First-principles data

Task: estimate the HSE06 on r2SCAN geometries result for an O atom (bonded to 1 In and 3 Zn at 1.99 to 2.20 Å) (the higher in coupling of 2 such) in amorphous indium zinc oxide with an atomic In:Zn ratio of 1:2 (defect-free, quenched sample 1) (remark: such values missed their lab check; a learned potential made the glass; the sign means little, as η is near 1).
Answer: C_Q(¹⁷O) 2.63 MHz

Task: estimate the rev-vdW-DF2 result for the reaction CH2CCHCCH* → CH2CCH* + CHC* on Al-terminated RuAl(100) (remark: not checked against measurements).
Answer: energy of reaction with all species adsorbed separately 0.59 eV

Q: What does ωB97X-D3(BJ) give for the transition state of the gas-phase protolysis Si(CH3)3(N(CH3)2) + HI → SiI(CH3)3 + HN(CH3)2 (singlet path, step 2 of 2)?
A: The hydrogen–nitrogen distance for the bond that the reaction forms is 1.02 Å and the bond order (Mayer) of the H–N bond formed on going from reactants to products is 0.91.

Task: estimate the transition-state theory on optB88-vdW//r2SCAN+rVV10 result for the reaction H2 → H* + H* on Cu2O(100) with 5.6 bridging OH per nm² (a model of copper's native oxide) (1.43 nm² cell, gas at 10 Pa) (remark: r2SCAN+rVV10 missed its lab check on barriers; a higher saddle may lie on the way; a lower path may exist; with estimated vibrations).
Answer: log10(k/s⁻¹) from the adsorbed state at 250 °C -4.3

Task: estimate the GGA-PBEsol result for tetragonal Bi2Pd (r2SCAN structure) (remark: without dispersion, so weakly bound layers or chains may lie too far apart; the lattice has imaginary phonons at 295 K in one or more functionals).
Answer: average Fermi velocity 9.75 ×10⁵ m/s

Task: estimate the RPBE//r2SCAN+rVV10 result for the reaction 2 As (top layer) → As2(g) + a dimer vacancy (desorption of a group V dimer) at the two atoms of one dimer (bare As and bare As) on clean As-terminated Ge(001)-(2×1) (2.56 nm² cell) (remark: not checked against measurements; for the first to leave a perfect terrace).
Answer: reaction energy ΔEr to the isolated products 3.93 eV

Q: What does RPBE//r2SCAN+rVV10 give for the reaction La* + 3 F* + 2 HI(g) → La vacancy + LaFI2(g) + 2 HF(g) at a top La atom (originally bonded to 9 F) on LaF3(0001) slab (1.33 nm² cell) (remark: r2SCAN+rVV10 missed its lab check on which materials etch)?
A: The overall reaction energy per removed atom is 3.27 eV.

Task: estimate the rev-vdW-DF2//r2SCAN+rVV10 result for the reaction EtSH → SEt* + H* (by S-H scission, opening one of the surface's Si-O bonds; EtSH = ethanethiol) on methylated amorphous SiO2 (a model of SiOCH), with 2.8 Si-CH3 and 1.4 OH per nm² (1.45 nm² cell) (remark: r2SCAN+rVV10 missed its lab check on barriers; one patch of a glass that a learned potential made; the slab may have a lower form).
Answer: energy barrier with respect to the adsorbed state 1.52 eV and transition-state level, with the zero of energy at the separated reactants 0.91 eV

Task: estimate the ωB97X-D3(BJ) result for gaseous Zr(SH) (name: (sulfanyl)zirconium) (remark: a ground state's spin is unsure; the neutral has a lower form).
Answer: E_ZPE 0.218 eV

Task: estimate the transition-state theory with Eckart tunneling on PW6B95-D3(BJ)//ωB97X-D3(BJ) result for the gas-phase ligand exchange via proton transfer NbCl5 + (CH3)3CNH2 → Nb((CH3)3CNH)Cl4 + HCl (remark: the same calculation in ωB97M-V missed its lab check on rates).
Answer: log10 of the high-pressure-limit rate constant (cm³ molecule⁻¹ s⁻¹) at 100 °C -19.8, log10 of the high-pressure-limit rate constant (cm³ molecule⁻¹ s⁻¹) at 200 °C -18.8, log10 of the high-pressure-limit rate constant (cm³ molecule⁻¹ s⁻¹) at 300 °C -18.1 and log10 of the high-pressure-limit rate constant (cm³ molecule⁻¹ s⁻¹) at 400 °C -17.6

Task: estimate the LAK on r2SCAN geometries result for an In atom (bonded to 6 O; 3.34 Å from the defect) at an O vacancy (charge +2; the missing O was bonded to 2 In and 1 Zn; nearest metals Zn at 2.1 Å, In at 2.2 Å, In at 2.3 Å, In at 3.3 Å and Zn at 3.5 Å) in amorphous indium gallium zinc oxide with an atomic ratio of In:Ga:Zn = 2:1:3 (remark: such values missed their lab check, which had only other elements; a learned potential made the glass; the sign means little, as η is near 1).
Answer: quadrupole coupling constant C_Q of ¹¹⁵In -208 MHz

Task: estimate the rev-vdW-DF2 result for the reaction H2* → 2 H* on Si-terminated tetragonal MoSi2(112) precovered with 9.7 H per nm² (1.24 nm² cell) (remark: this method missed its lab check on clean surfaces' barriers; the barrier may be too high, as the path starts above the reactants' lowest state; the surface itself rearranges; the layer rearranges into a higher form than its reference, and a lower one may exist; DFT didn't follow the whole path).
Answer: energy barrier for the surface reaction from the adsorbed initial state 1.35 eV and transition-state energy relative to the gas-phase reactant 1.27 eV